First-principles data

formula; symmetry; case; lab value; method; remark; result
Mg2SSe; P3m1; Cl substituting for Se (site 1 of 2), 1 in 8; -; GGA-PBE; -; substitution energy 1.23 eV
β-SiC; -; C_i^{×} defect, simulation box of 54 atoms; undoped SiC (3C, F-43m): band gap 2.3 eV (indirect); GGA-PBE; doubtful: the moment doesn't fit the electron count, so bands are partly filled on this k-mesh; "computed widest gap near the Fermi level 1.213 eV; computed gap between filled and empty levels 0.000 eV"
ordered Ta0.5Nb0.5C; P4/mmm; (110) slab, 4.4 Å slab; -; GGA-PBEsol; -; work function 3.54 eV
AlSb; -; thin (110)-oriented layer, ~8 Å thick, outermost Sb replaced by As; -; revPBE; -; density of states within about 0.2 eV of the Fermi level 0.254 states/eV per atom
Al2CuAg; Pmmm; V_Al^{×} defect, pure-element reservoirs, 32-atom supercell; -; GGA-PBEsol; -; formation energy 0.30 eV
ZrTaSnS6; Cm; -; -; PBE+D3(BJ); -; density of states within about 0.2 eV of the Fermi level 0.244 states/eV per atom
Al6P4AsSb; Cm; P_Al^{×} defect (site 2 of 6), pure-element reservoirs, 36-atom supercell; -; revTPSS; doubtful: it includes the strain energy of another functional's geometry; formation energy 2.94 eV
Zn2SrAsSb; P3m1; -; -; GGA-PBEsol; -; density of states within about 0.2 eV of the Fermi level 0.039 states/eV per atom
NbSSe; R3m; -; -; LDA (VWN); -; "density of states within about 0.2 eV of the Fermi level 0.889 states/eV per atom; mean Fermi velocity 2.325 10⁵ m/s"
SrPbTi2O6; Fm-3m; -; -; SevenNet-0 (machine-learned potential); -; formation energy -2.75 eV/atom
ordered In0.5Al0.5P0.5Sb0.5; P3m1; Mg_In defect, x_Mg = 11.1%; -; GGA-PBE; -; density of states within about 0.4 eV of the Fermi level 0.128 states/eV per atom
NiRu2Si6; Immm; (100) slab, 3.9 Å slab; -; GGA-PBEsol; -; density of states within about 0.2 eV of the Fermi level 0.357 states/eV per atom
NaNCO; R3m; V_Na^{×} defect, simulation box of 32 atoms; -; GGA-PBE; -; "mean outward shift of the defect site's first shell of neighbours 0.208 Å; largest shift of a host atom 0.271 Å"
gamma-MoC; -; (11-20) slab, 8.7 Å slab; -; GGA-PBE; -; surface energy 3.35 J/m2
ScSbSTe2; R3m; two-dimensional crystal, 2-layer stack; -; LDA; -; density of states at the Fermi level 0.258 states/eV per atom
CaRb2H4; -; thin (001)-oriented layer, ~15 Å thick, outermost H replaced by Br; -; rev-vdW-DF2; -; electron affinity 2.43 eV
TiGeSi2N4O2; P1; -; -; GGA-PBEsol; -; volume 13.5 Å³/atom
ordered CdAl1.5In0.5O4; R-3m; -; -; LDA; -; volume 11.0 Å³/atom
TiMgO3; C2/m; (001) slab, 17.8 Å slab; -; r²SCAN; doubtful: it includes the strain energy of another functional's geometry; surface energy 0.92 J/m2
ordered Hf0.5Ti0.5S2; -; two-dimensional crystal; -; optB86b-vdW; -; electron affinity 5.78 eV
ordered Zr0.25Hf0.25Ti0.5O2; P-1; -; -; GGA-PBE; -; volume 11.8 Å³/atom
VTaO5; Pmm2; N_O defect (site 3 of 6), x_N = 10%; -; PBE0; doubtful: the step to a band edge, which was taken from another method's bands, may not hold here; computed gap between filled and empty levels 0.000 eV
Ba3P4; Cc; La_Ba defect (site 2 of 2), substituted fraction x = 1/12; -; r2SCAN+rVV10; -; substitution energy 0.01 eV
RbK2Cl3; I4/mmm; (110) slab, 12.7 Å slab; -; GGA-PBEsol; -; ionization energy 6.14 eV
TaCrS4; P-6m2; V_S^{×} defect (next to 3 Ta), pure-element reservoirs, 24-atom supercell; -; PET-OMat-S (machine-learned potential); doubtful: it includes the strain energy of another functional's geometry; formation energy 2.35 eV
Mg3S2Se; P-3m1; As_Se defect, substituted fraction x = 1/4; -; r²SCAN; doubtful: it includes the strain energy of another functional's geometry; substitution energy 2.58 eV
CuCo; -; thin (11-20)-oriented layer, ~7 Å thick, outermost Co replaced by Ni; -; GGA-PBE; -; "density of states within about 0.2 eV of the Fermi level 0.998 states/eV per atom; spin polarisation near the Fermi level -71.64 %; largest spin moment on one atom 1.587 μB"
ordered Ge1.5Si1.5N4; R3; C_N defect (next to 2 Ge and 1 Si), substituted fraction x = 1/16; -; LAK; -; "net spin moment of the cell 1 μB; largest spin moment on one atom 0.416 μB"
TaC; -; thin (11-20)-oriented layer, approximately 8 Å thick; -; GGA-PBE; -; "lattice constant a 2.878 Å; lattice constant b 5.291 Å; mean distance to the nearest neighbour 2.155 Å; height between the outermost atoms 5.852 Å"
Ba2ZnO3; C2/c; -; -; GGA-PBEsol; -; shortest distance between two atoms 1.970 Å
Y4Sc2InGaN8; Cm; -; -; GGA-PBE; -; hole mass (harmonic mean over directions) 0.576 m_e
4H hexagonal Ag; -; (0001) slab, 16.4 Å slab; Ag (phase not stated): work function 4.26 eV (polycrystal, not well substantiated, photoelectric); GGA-PBEsol; doubtful; work function 4.51 eV